First-principles data

| Formula | Symmetry | System | Method | Remark | Result |
|---|---|---|---|---|---|
| HfCu2Tl2Se4 | C2/m | neutral V_Se (4-fold site), 27-atom cell, from the pure elements | DFT-r2SCAN | - | formation energy E_f 2.5 eV |
| TiNiGeSi | Pmn21 | (100) surface, 3.8 Å film | MS1 | doubtful: it includes the strain energy of another functional's geometry | surface energy per unit area 1.4 J m⁻² |
| TiTaSnTe6 | P1 | - | HISS | - | DOS within ~0.4 eV of EF 0.302 states/eV per atom |
| NiFeTe | - | Mn_Fe in a sheet, 1 in 8 | DFT-HSE06 | doubtful: the cells may differ in a second way, such as a distortion that only some of them made, so their differences needn't come from the stated change | DOS within ~0.4 eV of EF 0.188 states/eV per atom; spin polarization P close to the Fermi level -3.87 %; cell spin magnetic moment 31.72 μ_B |